DFT results

According to PET-MAD-S 1.6+D3(BJ) (machine-learned potential), Bi3Te2S (P-3m1) has a lowest Γ-point phonon frequency excluding acoustic modes (imaginary reported as negative) of 15.73 cm-1.
According to MACE-MPA-0 (machine-learned potential), hexagonal hafnium diboride (+2.4% isotropic strain within the (0001) plane) (remark: without LO-TO splitting) has an ω_max(Γ) of 666 cm-1.